compound & case & method & remark & result \\
\hline
anatase-type TiO$_{2}$ & (101) film at -3% biaxial strain, space group C2/m, the ideal anatase cell's axes & LDA & not checked against measurements & a 3.801 angstrom; b 3.630 angstrom; cell parameter along the c axis 9.377 angstrom; unit-cell volume per formula unit (V/Z) 32.27 Å^3; max(abs(α − 90°), abs(β − 90°), abs(γ − 90°)) 4.0 ° \\
gas-phase reaction BiMe2(iBu) → BiMe2 + iBu & - & ωB97M(2)//PBE0-D3(BJ) & not checked against measurements & enthalpy of bond dissociation at 298 K 211.9 kJ mol⁻¹ \\
crystalline InGaZnO$_{4}$ (R3m) at a substitutional Y doping level of 3.1×10²¹/cm³ (Ga-site fraction 25%) & crystal with Ga and Zn in separate layers, periodic array of neutral dopants, at the undoped r2SCAN lattice, no spin-orbit coupling & TASK on r2SCAN geometries & not checked against measurements & number of delocalized host-band carriers per dopant atom 0.00 \\
coherent epitaxial V film on Re(0001) & - & PBEsol & the same calculation in r2SCAN+rVV10 missed its lab check on wetting & energy per atom to add ML 1, referenced to strain-free bulk metal (negative if wetting) 0.07 eV; layer 2 addition energy per atom, relative to the equilibrium bulk metal -0.07 eV; layer 3 addition energy per atom, relative to the equilibrium bulk metal 0.11 eV; areal energy cost of depositing the first monolayer from the bulk metal (negative if favorable) 0.18 J/m2; energy per film atom to move the first monolayer from on top of the substrate to just below its top layer -0.11 eV \\